1. trigonal tricalcium diphosphide in P3̄m1: PBE0 calculated band gap 2.26 eV
2. hexagonal Ti₃ZnO in P6₃/mmc: DFT (PBEsol) volume 13.3 Å³ per atom
3. tetragonal BaMg₂In₂ in I4/mmm: DFT (PBEsol) density of states within about 0.2 eV of the Fermi level 0.521 states/eV per atom
4. hexagonal LaPdSn in P6₃/mmc: DFT (PBEsol) density 8.434 g/cm³, mean distance to the nearest neighbour 2.921 Å, lattice constant a 4.733 Å, lattice constant c 7.390 Å, mean distance from the Pd site to its 10 nearest neighbours 3.168 Å
5. trigonal NaSrRhF₆ in P312: r²SCAN-L formation energy -2.80 eV per atom
6. tetragonal Pt₅Ag in P4/mmm: PET-OMat-S (machine-learned potential) (remark: without LO-TO splitting) highest zone-center phonon frequency 179 cm⁻¹
7. hexagonal Mo₂GaC in P6̄m2: DFT (r2SCAN) volume 13.0 Å³ per atom
8. Hf3ZrNb2N6 in P-6m2: MACE-MPA-0 (machine-learned potential) elastic constant C44 145.0 GPa, Poisson's ratio (Hill average) 0.272, longitudinal speed of sound in a polycrystal 6.855 km/s, transverse speed of sound in a polycrystal 3.840 km/s, elastic Debye temperature 565.4 K